First-principles data

Compound & Space group & System & Theory & Remark & Surface energy σ [J/m^2] \\
\hline
monoclinic MgIr₃O₆ (121̄) & P2₁, no. 4 & - & r2SCAN meta-GGA & - & 1.6 \\
CuMg23Cd7InO32 & P1 & (110) surface & r2SCAN meta-GGA & may be polar & 1.3 \\